- chalcopyrite lithium selenogallate: MGGAC strong-absorption onset (α = 10 μm⁻¹) 4.072 eV, 589 nm reflectivity 15.68 %, refractive index at 589 nm 2.311, extinction coefficient κ (λ = 589 nm) 0.000, refractive index at 193 nm 2.422, extinction coefficient κ (λ = 193 nm) 1.522